Calculated properties

Task: estimate the r2SCAN result for Zr5Co4Ni (space group #123).
Answer: largest site-resolved magnetic moment 1.54 μ_B, μ_0M_s 0.00 T, absolute DOS spin polarization at E_F 0.00 % and energy of the lowest non-ferromagnetic order relative to the ferromagnetic state -7 meV per magnetic atom